Calculated properties

Formula	Symmetry	System	Theory	Valence band maximum below the vacuum level [eV]
AsGa2N	R3m	(11-20) slab, 7.2 Å slab	DFT-PBEsol	4.9
orthorhombic lead(II) chloride	-	(010) slab, 9.0 Å slab	DFT-r2SCAN	7.4